Computed values

With r2SCAN meta-GGA, we obtain for KInTe2 (I4/mcm) a κ_lat along the a axis at room temperature from the phonon Boltzmann equation in r2SCAN of 0.75 W/(m·K), a lattice thermal conductivity along the b axis at room temperature (BTE, r2SCAN) of 0.75 W/(m·K), a κ_ph ∥ c (300 K, BTE, r2SCAN) of 2.60 W/(m·K), a phonon mean free path at 50% cumulative lattice thermal conductivity at room temperature (BTE, r2SCAN) of 16.1 nm, a directionally averaged lattice thermal conductivity κ_l at room temperature for a monoisotopic composition (Peierls–Boltzmann equation, r2SCAN) of 1.38 W/(m·K) and a 4ph scattering rate Γ_4ph normalised by the total rate for heat-carrying modes at room temperature (BTE with r2SCAN force constants) of 16.3 %.

Calculations on MgFeO4 (Cmcm) with r2SCAN meta-GGA (remark: without scattering by spins) yield a κ_lat along the a axis at room temperature from the phonon Boltzmann equation in r2SCAN of 12.16 W/(m·K), a lattice thermal conductivity along the b axis at room temperature (BTE, r2SCAN) of 7.16 W/(m·K), a κ_ph ∥ c (300 K, BTE, r2SCAN) of 7.55 W/(m·K), a directionally averaged lattice thermal conductivity κ_l at room temperature for a monoisotopic composition (Peierls–Boltzmann equation, r2SCAN) of 9.02 W/(m·K) and a maximum directional lattice thermal conductivity at room temperature from the Boltzmann transport equation with r2SCAN of 12.16 W/(m·K).

Calculations on OsSn (P213) with r2SCAN meta-GGA yield a κ_lat along the a axis at room temperature from the phonon Boltzmann equation in r2SCAN of 3.41 W/(m·K), a lattice thermal conductivity along the b axis at room temperature (BTE, r2SCAN) of 3.41 W/(m·K), a κ_ph ∥ c (300 K, BTE, r2SCAN) of 3.41 W/(m·K), a phonon mean free path at 50% cumulative lattice thermal conductivity at room temperature (BTE, r2SCAN) of 22.2 nm, a directionally averaged lattice thermal conductivity κ_l at room temperature for a monoisotopic composition (Peierls–Boltzmann equation, r2SCAN) of 3.44 W/(m·K) and a 4ph scattering rate Γ_4ph normalised by the total rate for heat-carrying modes at room temperature (BTE with r2SCAN force constants) of 4.5 %.

With r2SCAN meta-GGA, we obtain for zinc-blende BeSe (F-43m) a κ_lat along the a axis at room temperature from the phonon Boltzmann equation in r2SCAN of 100.19 W/(m·K), a lattice thermal conductivity along the b axis at room temperature (BTE, r2SCAN) of 100.19 W/(m·K), a κ_ph ∥ c (300 K, BTE, r2SCAN) of 100.19 W/(m·K), a phonon mean free path at 50% cumulative lattice thermal conductivity at room temperature (BTE, r2SCAN) of 124.2 nm, a directionally averaged lattice thermal conductivity κ_l at room temperature for a monoisotopic composition (Peierls–Boltzmann equation, r2SCAN) of 239.99 W/(m·K) and a 4ph scattering rate Γ_4ph normalised by the total rate for heat-carrying modes at room temperature (BTE with r2SCAN force constants) of 8.0 %.